Computed values

With r2SCAN, we obtain for Ba2MgB2S6 (C2/m) a directional harmonic mean hole mass ⟨1/mh*⟩⁻¹ of 0.757 m0.
With r²SCAN+D3(BJ), we obtain for Al3VO4Cl4 (#42) (remark: doubtful) a directional harmonic mean hole mass ⟨1/mh*⟩⁻¹ of 4.288 m0.